{"formula": "amorphous SiO2 with 4.1 OH per nm²", "case": "reaction BuCCH → C6H9* + H* (by C-H scission, opening one of the surface's Si-O bonds; BuCCH = 1-hexyne), 1.45 nm² cell, gas at 10 Pa", "xc": "transition-state theory on r2SCAN+rVV10", "remark": "this method missed its lab check on sticking probabilities; a higher saddle may lie on the way; one patch of a glass that a learned potential made; the product can fall back, so it assumes a further step that takes 1 s; the slab has a lower form; with estimated vibrations", "log₁₀ of the net reaction rate per surface site (s⁻¹) at 150 °C, side reactions ignored": -14.6, "log₁₀ of the net reaction rate per surface site (s⁻¹) at 250 °C, side reactions ignored": -12.4, "log₁₀ of the net reaction rate per surface site (s⁻¹) at 350 °C, side reactions ignored": -12.4, "log₁₀ of the net reaction rate per surface site (s⁻¹) at 450 °C, side reactions ignored": -12.6}
{"formula": "reaction of [SnCl2(OH)2(H2O)2] with H⁺ and Cl⁻ in water to give [SnCl3(OH)(H2O)2] and H2O", "xc": "PBE0-D3(BJ)/SMD//B3LYP-D4 with 12 explicit outer waters", "remark": "not checked against measurements, and ωB97M-V/SMD's mean absolute error on binding constants is 1.8 log units", "base-10 logarithm of the equilibrium constant at 25 °C": 3.7}
{"formula": "hexagonal La2O3", "case": "point defect Al_La, charge -1, spin 1/2, about Cs symmetry, nucleus: La with 7 O at 2.41 to 2.94 Å, with the most spin, mean of 2 alike", "xc": "HSE06", "remark": "hardly checked against measurements for such a metal; the cell is far too small for this state; the orbital term is left out, and may be large; the isotropic part lacks core polarization", "principal ¹³⁹La hyperfine coupling of smallest magnitude [MHz]": 10.8, "principal ¹³⁹La hyperfine coupling of second-largest magnitude [MHz]": 11.3, "largest-magnitude principal value of the ¹³⁹La hyperfine tensor [MHz]": 37.5}
{"formula": "uncovered amorphous HfO2 surface", "case": "reaction Hf* + HCOOH(g) → Hf(HCOO)* + H* (on O) at a top Hf atom (originally bonded to 5 O), cell area 1.19 nm²", "xc": "r2SCAN+rVV10", "remark": "not checked against measurements; one patch of a glass that a learned potential made", "reaction energy of the ligand's uptake [eV]": -2.89}
{"formula": "amorphous gallium zinc oxide with an atomic Ga:Zn ratio of 2:1", "case": "O atom (neighbours Ga at 1.79 Å (which has 4 O), Ga at 1.82 Å (5 O); 3.53 Å from the defect) at an O vacancy holding one H (charge -1; as H on metal; the missing O was bonded to 2 Ga and 2 Zn; nearest metals Ga at 1.1 Å, Ga at 1.7 Å, Zn at 2.5 Å, Ga at 3.2 Å and Zn at 3.4 Å)", "xc": "LAK ΔSCF on r2SCAN geometries", "remark": "not checked against measurements; a learned potential made the glass; metals trap two of the electrons, and in HSE06 such forms are almost never as stable as charge +1; includes a lasting rearrangement of the glass; without the cell's charged background, about 0.2 eV higher per unit of positive charge", "core-electron binding energy shift ΔCEBE of O 1s from the O mean in the defect-free film [eV]": -0.97}
{"formula": "Si–C bond cleavage by aqueous HF2⁻ in the low-k organosilicate cluster model Si(OH)3-CH3", "case": "3 added explicit waters, c(etchant) = 1 mol/L, along the associative path", "xc": "DLPNO-CCSD(T)/CBS//B3LYP-D4 plus ωB97M-V/SMD solvation", "remark": "this method missed its lab check", "ΔG(separated reactants → reactant complex) at 25 °C [kJ mol⁻¹]": 12.8, "G_rel of the 1st TS (forming Si–F bond, 25 °C, zero at separated reactants) [kJ mol⁻¹]": 72.5, "Gibbs free energy of the intermediate (adduct) relative to the separated reactants at 25 °C [kJ mol⁻¹]": 43.1, "Gibbs energy at 25 °C of the second transition state, where the Si–C bond is cleaved and hydrogen is transferred, referenced to infinitely separated reactants [kJ mol⁻¹]": 155.6, "relative Gibbs energy of the post-reaction complex (25 °C, separated reactants as zero) [kJ mol⁻¹]": -96.8}
{"formula": "a parallel bilayer of MoSe2 midway between AbA BcB and AbA CaC stacking", "case": "at +2% biaxial strain, sites lettered from the bottom, anions in capitals", "xc": "optB86b-vdW", "remark": "not checked against measurements; sensitive to the choice of valence shells", "energy measured from that of the AbA BcB registry [meV per unit cell]": 18.47, "interlayer separation measured between the facing planes of atoms [angstrom]": 3.254}
{"formula": "3C-SiC", "sg": "F-43m", "case": "vacancy of C, 3C polytype, charge +1, spin 1/2, about Cs symmetry, nucleus: Si with 3 C at 1.86 to 1.90 Å, 3.22 Å from the atom with the most spin, mean of 2 alike", "xc": "HSE06", "remark": "the isotropic part lacks core polarization", "isotropic hyperfine interaction with the ²⁹Si nucleus [MHz]": -116, "²⁹Si anisotropic hyperfine parameter b (with A∥ = a + 2b) [MHz]": -16.9}
{"formula": "dissociation of adsorbed Ni(CH2CHCH) into Ni* and CH2CHCH* on Ni/Si-terminated NiSi(111)", "xc": "optB88-vdW//rev-vdW-DF2", "remark": "the same calculation in rev-vdW-DF2 missed its lab check; the saddle has no imaginary mode on a rigid slab", "activation energy from the adsorbed reactant [eV]": 0.73}
{"formula": "thermal ALD of Rh on Rh(111) from [RhCl(CO)2]2, then chd", "case": "doses: 10 Pa for 2 s then 100 Pa for 10 s, with 5 s purges, chd: 1,3-cyclohexadiene", "xc": "a mean-field microkinetic model on r2SCAN+rVV10//rev-vdW-DF2 (worse than guessing on published processes)", "remark": "this model missed its lab check; the model has no sink for the precursor's carbon, so any that stays limits growth; the slab's lower magnetic state isn't used; unlimited, CVD-like growth from an endless supply of gas, with solid C favoured", "net per-cycle Rh growth at 400 °C [atoms/nm²]": 0.74}
{"formula": "B/P co-doped amorphous silica (3 B and 2 P per 14 Si, Si28B6P4O75 supercell)", "case": "one H2O molecule", "xc": "transition-state theory on PBE0-D3(BJ) on r2SCAN+rVV10 geometries", "remark": "not checked against measurements; the glass is a bond-switching model; uncertain by an order of magnitude or more; a real film may be far more permeable; in some cells a lower path may be missing", "log10 permeability in mol/(m s Pa) at 200 °C (dilute-gas limit, median of 5 cells)": -17.9, "log10 permeability in mol/(m s Pa) at 400 °C (dilute-gas limit, median of 5 cells)": -17.1, "log10 permeability in mol/(m s Pa) at 900 °C (dilute-gas limit, median of 5 cells)": -16.4}
{"formula": "Si(001)-2×1 without spectator adsorbates", "case": "band of the Ge-Cl stretch of Cl bonded to Ge (one mode per cell) at the reacting site before the step Cl* + H* → HCl(g) (at neighbouring atoms of two dimers in one row (Ge-Cl and Ge-H)), simulation cell of 2.4 nm²", "xc": "rev-vdW-DF2", "remark": "not checked against measurements", "IIR per cell (E ⊥ surface) [km/mol]": 15}